DFT results

With ωB97M-V//r²SCAN+rVV10, we obtain for SiH₂ on Si(100)-(2×1) with each dimer atom capped by a single H (coverage 0.85 per nm², intact) (remark: not checked against measurements; at best metastable, as a reacted form is lower in r2SCAN+rVV10) an electronic adsorption energy ΔE_ads, exothermic negative of -0.94 eV.

With CCSD(T)//ωB97X-D3(BJ), we obtain for the electron-attachment-induced fragmentation of vapor-phase BF(OH)₂ into B(OH)₂⁻ and neutral F (remark: not checked against measurements) a thermodynamic threshold energy at 0 K of 6.67 eV.

Calculations on heavily aluminum-doped silicon (Fd-3m, 3.12% of sites substituted, 1.5×10²¹ cm⁻³) (periodic array of neutral dopants, at the undoped r2SCAN lattice, no spin-orbit coupling) with HSE06 on r²SCAN geometries (remark: not checked against measurements) yield a Fermi energy measured down from the top of the valence band in the dopant-free host with as many holes and a uniform neutralizing background of 0.397 eV.

With r²SCAN+rVV10, we obtain for one Ni atom on free-standing pristine monolayer 1H-WSe2, at 4% biaxial tension (where it lands) a Bader partial charge of nickel of -0.08 e, a μ_Ni (Hirshfeld) of 0.00 Bohr magnetons, a total magnetic moment of 0 Bohr magnetons, a shortest Ni–Se interatomic distance of 2.31 Å and a shortest Ni–W interatomic distance of 2.34 Å.

With PBEsol ΔSCF on r²SCAN geometries, we obtain for antimony incorporated on the lanthanum sublattice (Sb(La)) in A-La₂O₃ (charge 0, atom: O with 5 La at 2.43 to 2.83 Å, 3.1 Å from the defect) (remark: such values missed their lab check) a ΔE_B(O 1s) relative to the same site in the perfect lattice of -0.20 eV and an O 1s binding energy minus its site-averaged value in the defect-free lattice of -0.46 eV.

With r²SCAN + a Boltzmann size-effect model, we obtain for Cu2Cd Laves phase (space group P63/mmc) ((10-10) top surface, current in that plane and perpendicular to [-12-10], single crystal with fully diffuse surfaces) (remark: not checked against measurements; its bulk resistivity comes from a calculation that missed its lab check) an electrical resistivity as a 5 nm thin film at 295 K of 17.5 uOhm cm, an electrical resistivity as a 10 nm thin film at 295 K of 13.3 uOhm cm and an electrical resistivity as a 20 nm thin film at 295 K of 10.8 uOhm cm.

Calculations on an O atom (bonded to 2 In and 2 Zn; 2.78 Å from the defect) at interstitial H (charge -1; as H on metal; nearest metals Zn at 1.7 Å, In at 2.1 Å, Zn at 2.9 Å, Ga at 3.0 Å and In at 3.2 Å) in amorphous InGaZnO₄ (a-InGaZnO₄) with DFT-r2SCAN (remark: not checked against measurements; a learned potential made the glass; usually not the lowest form at this charge; includes a lasting rearrangement of the glass; without the cell's charged background, about 0.2 eV higher per unit of positive charge; with the core hole its sign may differ) yield an initial-state ΔBE(O 1s) vs. the O mean in the defect-free film of 0.30 eV and an initial-state oxygen 1s core-electron binding energy minus that of the same atom without the defect of 0.10 eV.

Calculations on the reaction [C2H5O]* + Hf(NMe2)4 → NMe2* + [C2H5O]Hf(NMe2)3 (Hf(NMe2)4 = tetrakis(dimethylamido)hafnium) at a full inhibitor layer of ethanol (bound by EtOH → C2H5O* + ½ H2; 5.7 per nm²), less one molecule per cell, on clean Ru(0001) (1.57 nm² cell, gas at 10 Pa) with transition-state theory on optB88-vdW//r²SCAN+rVV10 (remark: not checked against measurements; from a constrained structure, not a true saddle; the top may be a constrained point on the way into the layer; with estimated vibrations) yield a log10 of the rate constant from the adsorbed state in s⁻¹ at 250 °C of -1.3.

Calculations on N₂H₄(ads) → NH₂NH(ads) + H(ads) on Rh(111) at a CH₂CHCH₂ precoverage of 2.0 nm⁻² (1.01 nm² cell) with rev-vdW-DF2 (remark: this method missed its lab check on clean surfaces' barriers; any barrier to entering the layer is left out) yield an apparent activation energy relative to the gas-phase reactant of -0.49 eV.

With DFT-r2SCAN, we obtain for an O atom (bonded to 3 In and 1 Zn; 3.78 Å from the defect) at an O vacancy holding two H (charge 0; as two H on metals; the missing O was bonded to 2 In and 2 Zn; nearest metals In at 2.1 Å, Zn at 2.2 Å, Zn at 2.3 Å, In at 2.3 Å and Zn at 3.3 Å) in non-crystalline In-Zn oxide of metal composition In:Zn = 2:1 (remark: such values missed their lab check; a learned potential made the glass) a ¹⁷O QCC (C_Q) of -3.02 MHz and an electric-field-gradient (EFG) asymmetry η of 0.31.

Calculations on the reaction Cl* + AlMe2* → AlMe2Cl (ligand's removal by a reducing agent's fragment; following AlMe2Cl → AlMe2* + Cl*; the grafted Al is bonded to three Mo of the surface) on bare Mo(110) (1.12 nm² cell) with r²SCAN+rVV10 (remark: not checked against measurements) yield a forward activation energy of 0.48 eV and an E_a,overall incl. desorption (largest energy increase from any state to a later one) of 2.76 eV.

With HSE06-D3(BJ)//r²SCAN+rVV10, we obtain for the reaction O-H* + HfCp2Me2 → O-Hf(C5H5)2Me* + CH4 (HfCp2Me2 = bis(cyclopentadienyl)dimethylhafnium) at a full inhibitor layer of acetylacetone (enol) (bound by Hacac + OH* → C5H7O2* + H2O; 3.3 per nm²) on amorphous HfO₂ film surface with an areal OH density of 6.7/nm² (1.19 nm² cell) (remark: not checked against measurements; a surface atom is drawn up, over an unknown barrier; one patch of a glass that a learned potential made) an overall reaction energy, separated reactants to separated products of -0.21 eV.

With scalar-relativistic r²SCAN, we obtain for the Te + Re system (two neutral atoms in free space) (lowest electronic state found) an energy of the next electron configuration found above the lowest at 0.4 Å separation of 0.78 eV, an energy of the next electron configuration found above the lowest at 0.45 Å separation of 0.72 eV, an energy of the next electron configuration found above the lowest at 0.5 Å separation of 0.84 eV, an energy of the next electron configuration found above the lowest at 0.9 Å separation of 0.59 eV, an energy of the next electron configuration found above the lowest at 1 Å separation of 0.40 eV and an energy of the next electron configuration found above the lowest at 1.1 Å separation of 0.73 eV.

Calculations on germanium-doped Hf₀.₂₅Zr₀.₇₅O₂ in the polar Pca2_1 phase, Ge on 6.25% of cation sites (stress-free, one quasi-random Zr23Hf7Ge2O64 cell) with DFT (LDA) (remark: not checked against measurements) yield an arithmetic mean of the Voigt and Reuss bulk moduli of 213 GPa and a modulus of rigidity (Hill average) of 101 GPa.

Calculations on the gas-phase dissociative electron attachment e⁻ + MnCpF → MnCp + F⁻ with ωB97M-V//ωB97X-D3(BJ) (remark: not checked against measurements) yield a thermodynamic threshold energy at 0 K of 2.23 eV.

Calculations on an O atom (bonded to 3 In; 2.88 Å from the defect) at interstitial H (charge -1; as H on metal; nearest metals Zn at 1.6 Å, In at 2.1 Å, In at 2.3 Å, Zn at 2.6 Å and Zn at 3.1 Å) in non-crystalline In-Zn oxide of metal composition In:Zn = 1:1 with DFT-r2SCAN (remark: such values missed their lab check; a learned potential made the glass; usually not the lowest form at this charge; includes a lasting rearrangement of the glass) yield a ¹⁷O QCC (C_Q) of 4.29 MHz and an electric-field-gradient (EFG) asymmetry η of 0.48.